formula  symmetry  system  theory  Zn-O bond length (most elongated or least shortened bond) under a compressive strain of 10% [Å]  Zn-O bond length (most elongated or least shortened bond) under a compressive strain of 12% [Å]
zinc oxide  P6_3mc  WZ, [2-1-10] compression, other σij = 0  r2SCAN  1.962  1.961